DFT results

Within HSE06, an iron-on-aluminum substitution in scandium aluminate perovskite (1 out of 8) is found to have a substitution energy of 3.93 eV.
A lead-on-arsenic substitution in AsCo2Sc5 in Fmmm (1 out of 4) was studied in HSE06, where its substitution energy equals 1.76 eV.